First-principles data

- Ni2AuGa (P4/mmm): WC volume 13 Å³/atom
- CaCdSi (P6_3/mmc): PET-OMat-S (machine-learned potential) volume 23 Å³/atom